Computed values

Formula & Case & Functional & Remark & Result \\
\hline
clean Ru(0001) surface & H2O adsorbed on a full inhibitor layer of butylphosphonic acid (bound by BuPO3H2 → PC4H10O3* + ½ H2; 5.7 per nm²), 1.57 nm² supercell & transition-state theory on optB88-vdW//r2SCAN+rVV10 & r2SCAN+rVV10 missed its lab check on layers' densities and losses; includes a rearrangement of the surface & Arrhenius activation energy of molecular desorption at 250 °C 0.50 eV; base-10 logarithm of the rate constant for desorption of the intact molecule in s⁻¹ at 150 °C 11.7; base-10 logarithm of the rate constant for desorption of the intact molecule in s⁻¹ at 250 °C 12.9 \\
NH2/NH-terminated amorphous Si3N4 (4.3 NH2/nm², 4.3 NH/nm²) & MoOF4 adsorbed on a full inhibitor layer of acetic acid (bound by AcOH + NH2* → C2H3O2* + NH3; 4.3 per nm²), 1.16 nm² supercell & transition-state theory on r2SCAN+rVV10 & not checked against measurements; one patch of a glass that a learned potential made; the slab has a lower form; with estimated vibrations & Arrhenius activation energy of molecular desorption at 400 °C 1.17 eV; log10 of the pre-exponential for desorption of the adsorbed molecule without reaction, in s⁻¹, at 400 °C 15.9; base-10 logarithm of the rate constant for desorption of the intact molecule in s⁻¹ at 250 °C 4.6; base-10 logarithm of the rate constant for desorption of the intact molecule in s⁻¹ at 400 °C 7.1; base-10 logarithm of the rate constant for desorption of the intact molecule in s⁻¹ at 550 °C 8.7 \\